formula, functional, remark, result
cobalt(0001) on sodium chloride (110), r2SCAN+rVV10 with HSE06 band edges, -, electron Schottky barrier 2.40 eV
vertical hafnium nitride chloride/tin diselenide heterostructure of monolayers, HSE06 with r2SCAN's spin-orbit shift, -, calculated bandgap of SnSe2 1.45 eV; calculated bandgap of HfNCl 3.37 eV
copper(100)/1L-phosphorene contact, r2SCAN+rVV10 with HSE06 band edges, "this method failed a lab check: a barrier's change between two contacts, against spectra", electron Schottky barrier 0.399 eV; hole Schottky barrier 1.12 eV
Cm ScAl3N4(010) [wurtzite (11-20)] with a P-3m1 tin diselenide (0001) overlayer, r2SCAN+rVV10, -, W_sep 0.419 J m⁻²; smallest cross-interface atomic separation 2.79 Å; potential step due to the interface dipole 0.565 eV